Computed values

[DFT-PBEsol] Ba2CaMgGe2 (Pmc21, #26): mixing energy relative to BaCaGe and BaMgGe in the Pnma structure = 6.387 meV atom⁻¹
[DFT-HSE06] Ba4CaMg3Ge4 (Pm): mixing energy relative to BaCaGe and BaMgGe in the Pnma structure = 8.937 meV atom⁻¹